{"compound": "half-Heusler LuNiBi", "space_group": "F-43m", "system": "-1% biaxial strain in the (001) plane", "method": "PBE", "remark": "without LO-TO splitting", "highest-frequency Γ mode without LO–TO splitting [cm^-1]": 175}
{"compound": "RuFeAl2", "space_group": "P4/mmm", "method": "SevenNet-0 (machine-learned potential)", "remark": "without LO-TO splitting", "highest-frequency Γ mode without LO–TO splitting [cm^-1]": 328}
{"compound": "ordered Cd0.5Zn0.5Te", "space_group": "R3m", "system": "+2% equibiaxial strain in (0001)", "method": "PET-OMat-S (machine-learned potential)", "remark": "without LO-TO splitting", "highest-frequency Γ mode without LO–TO splitting [cm^-1]": 161}
{"compound": "Ta2O5", "space_group": "Cmmm", "system": "uniaxial [010] strain of -1%", "method": "PET-OMAD-S (machine-learned potential)", "remark": "without LO-TO splitting", "highest-frequency Γ mode without LO–TO splitting [cm^-1]": 843}